Task: estimate the r2SCAN with HSE06 band edges result for a La vacancy in InLaO4Sr in Pca2_1 (in the growth that favours it most).
Answer: formation energy with Fermi level in mid gap 1.03 eV

Task: estimate the DD-RSH-CAM result for a N self-interstitial in N2OSi2 in Cmc2_1.
Answer: transition level above valence band (+1/0) 1.92 eV, transition level below conduction band (+1/0) 6.21 eV, transition level above valence band (0/-1) 4.54 eV, transition level below conduction band (0/-1) 3.60 eV, transition level above valence band (-1/-3) 5.70 eV and transition level below conduction band (-1/-3) 2.43 eV

Q: What does r2SCAN+rVV10 give for S4TiV in C2/m?
A: The layer work function is 6.07 eV, the layer net moment is 1.04 μB per formula unit, the layer thickness between outermost nuclei is 2.87 Å, the layer strain when freed is 0.0 %, the layer spacing in the crystal is 5.76 Å and the shortest contact between layers is 3.46 Å.

Task: estimate the HSE06 result for Se migration by the vacancy mechanism in InP (zinc-blende, on P's site, paired with a vacancy of P, charge +2) (remark: The guest and the vacancy have formal charges of one sign, so they may repel, and be kept together only by the definition; this method missed its lab check).
Answer: migration barrier (in all three dimensions) 2.42 eV

Task: estimate the HSE06 result for the (10-11) surface plane of AgPSr in P6_3/mmc (terminated by half a plane of Sr over Ag, from the bulk band edges).
Answer: ionization potential 2.41 eV

Task: estimate the HSE06 result for Al on Y's site in YAlTeO6 in P-31c.
Answer: transition level above valence band (+2/+1) 0.20 eV, transition level below conduction band (+2/+1) 5.44 eV, transition level above valence band (+1/0) 0.75 eV and transition level below conduction band (+1/0) 4.89 eV

Q: What does r2SCAN+rVV10 give for a configurationally random alloy of (As0.9585Ni0.0415)2Se3 in P2_1/c?
A: The volume is 25.7 Å³ per atom.

Task: estimate the HSE06 result for a Zr–Zr defect pair (Zr_Al–Zr_Al) in alpha-Al2O3.
Answer: transition level above valence band (-1/-2) 7.74 eV and transition level below conduction band (-1/-2) 0.37 eV

Task: estimate the r2SCAN with HSE06 band edges result for Si on B's site in Rb2SbB3O8 in P21/c (site 4e at 0.1 0.17 0.71, in the growth that favours it most) (remark: further charges may be stable).
Answer: formation energy with Fermi level in mid gap 0.45 eV

Task: estimate the r2SCAN with HSE06 band edges result for Al replacing Zr in CaO8TeZr2 in Cmmm.
Answer: unpaired electrons (charge +1) 0.00, unpaired electrons (charge 0) 1 and unpaired electrons (charge -1) 0.00

Q: What does r2SCAN+rVV10 with HSE06 band edges give for a Sr self-interstitial in rocksalt SeSr (in the growth that favours it most) (remark: further charges may be stable)?
A: The formation energy with Fermi level in mid gap is 2.07 eV.

Q: What does r2SCAN give for the (001) surface plane of InPd6V in P4/mmm (terminated by PdIn over 2 Pd and, on the other side, terminated by 2 Pd over VPd)?
A: The mean surface energy is 1.41 J/m² and the mean tensile surface stress averaged over directions is 1.6 N/m.

Q: What does r2SCAN give for the (001) surface plane of BaPt2Si2 in C2/c (terminated by Si over Pt)?
A: The outer atoms move out from slab middle (Si) is -0.21 Å.

Task: estimate the HSE06 result for a Lu self-interstitial in LuO6Y3 in C2.
Answer: transition level above valence band (+3/+2) 4.01 eV, transition level below conduction band (+3/+2) 1.59 eV, transition level above valence band (+2/0) 4.51 eV and transition level below conduction band (+2/0) 1.08 eV

Q: What does HSE06 give for Y on Hf's site next to Y on Hf's site in HfSiO4 in I41/amd?
A: The binding energy (positive if they attract) (Fermi level at the valence band's top) is 0.34 eV, the binding energy (positive if they attract) (Fermi level at mid-gap) is -0.35 eV, the binding energy (positive if they attract) (Fermi level at the conduction band's bottom) is -0.35 eV and the binding energy (positive if they attract) (between neutral defects) is 0.34 eV.

Task: estimate the r2SCAN+rVV10 with HSE06 band edges result for an O self-interstitial in BiIO4 in Pca2_1 (in equilibrium with the phases into which the crystal would decompose).
Answer: formation energy with Fermi level at valence band top (charge +2) -0.19 eV, formation energy with Fermi level at valence band top (charge +1) 0.64 eV, formation energy with Fermi level at valence band top (charge 0) 1.77 eV, formation energy with Fermi level at valence band top (charge -1) 3.61 eV and formation energy with Fermi level at valence band top (charge -2) 5.10 eV